Compound; Space group; System; Theory; Remark; Result
Ca₂Ir₄InGe₃; P4̄m2; -1.2% [001] uniaxial strain; r2SCAN; -; "DOS within ~0.2 eV of EF 0.411 states/eV per atom; strain energy per atom 0.607 meV/atom; longitudinal stress in uniaxial tension (+) or compression (−) -1.252 GPa"
Mg2LaSmCu4; P-6m2; +1% uniaxial strain along [0001]; HSE06; -; "DOS within ~0.2 eV of EF 0.517 states/eV per atom; spin polarization near the Fermi level 18.22 %; largest single-site spin moment (m_max) 5.712 μ_B"
SrLi2Pd; Cmcm; on the lattice of SrMg2Pd; HSE06; -; DOS within ~0.2 eV of EF 0.344 states/eV per atom
Mg₄Sn₃; Immm; -; HSE06; -; DOS within ~0.2 eV of EF 0.320 states/eV per atom
Ta4AlW5; P4/mmm; -1.2% biaxial strain in the (100) plane; HSE06; -; "DOS within ~0.2 eV of EF 0.567 states/eV per atom; strain energy per atom 5.793 meV/atom; direction-averaged in-plane stress σip (positive for tension) -4.833 GPa"
MgTi3N; Pm-3m; -; MS0; -; DOS within ~0.2 eV of EF 0.613 states/eV per atom
AlIrNiGa; F4̄3m; -; r2SCAN-L; -; "DOS within ~0.2 eV of EF 0.539 states/eV per atom; mean magnitude of the group velocity on the Fermi surface 5.438 10⁵ m/s"
W₂CrMn₃; R3̄m; -; r2SCAN; doubtful; "DOS within ~0.2 eV of EF 0.837 states/eV per atom; spin polarization near the Fermi level -26.90 %; VRH shear modulus G 135.7 GPa; Young's modulus (Voigt–Reuss–Hill average) 327.7 GPa; elastic tensor component C11 366.5 GPa; elastic tensor component C12 71.41 GPa"